First-principles data

* antipolar o-HfO2 (001) film (Pbca, freestanding, 6 cation layers thick), hkl for a 10.0 × 5.2 × 5.0 Å cell, ε_biax = -1.5%, bare: r2SCAN+rVV10 (remark: not checked against measurements) in-plane stress along the cell's 5.14 Å edge (of the equally strained bulk crystal, positive if tensile) -8.86 GPa, in-plane stress perpendicular to the cell's 5.14 Å edge (of the equally strained bulk crystal, positive if tensile) -7.39 GPa, in-plane shear stress magnitude along the cell's 5.14 Å edge (of the equally strained bulk crystal) 0.01 GPa, surface stress along the cell's 5.14 Å edge (positive if tensile) -0.71 N/m, surface stress perpendicular to the cell's 5.14 Å edge (positive if tensile) 2.41 N/m, magnitude of the shear surface stress along the cell's 5.14 Å edge 0.01 N/m